{"formula": "orthorhombic aluminum orthoniobate (AlNbO4)", "sg": "#18", "case": "under biaxial strain of -1% in the (100) plane", "xc": "vdW-DF-cx", "energy relative to the unstrained structure [meV/atom]": 2.145, "half-trace of the in-plane stress tensor (compression negative) [GPa]": -3.363}
{"formula": "In4Te2SeS", "sg": "R3m", "case": "+0.75% biaxial strain in the (0001) plane", "xc": "LDA", "energy relative to the unstrained structure [meV/atom]": 0.687, "half-trace of the in-plane stress tensor (compression negative) [GPa]": 0.484}
{"formula": "tetragonal ordered Ta0.8Nb0.2Mo", "sg": "#123", "case": "shear strain of +1.5% between the [100] and [001] directions", "xc": "SevenNet-l3i5 (machine-learned potential)", "energy relative to the unstrained structure [meV/atom]": 0.625, "tangential stress [GPa]": 0.787}
{"formula": "trigonal GaBP2", "sg": "#156", "case": "under biaxial strain of +0.8% in the (11-20) plane", "xc": "LDA", "energy relative to the unstrained structure [meV/atom]": 1.611, "half-trace of the in-plane stress tensor (compression negative) [GPa]": 2.196}